Compound; Symmetry; Method; Formation enthalpy [eV/atom]; measured
monoclinic Ge1 Mg1 O3; P2₁/m; r²SCAN+rVV10; -2.34; Ge1 Mg1 O3 (phase not stated): formation enthalpy = -1208.3 kJ/mol (298 K)
Hf2CP; R-3m; r2SCAN; -1.20; -